First-principles data

Task: estimate the HSE06+D3 result for α-CF4 (at 1 GPa).
Answer: electron effective mass 0.66 electron masses

Task: estimate the LAK result for AgInSe2 [P42/m] (+0.5% uniaxial strain along [100]).
Answer: electron effective mass 0.42 electron masses